Crystal & Space group & Functional & Net magnetic moment [μB/atom] \\
\hline
Au$_{2}$HgAs$_{2}$ & Cmcm & r2SCAN+rVV10 & 0.00 \\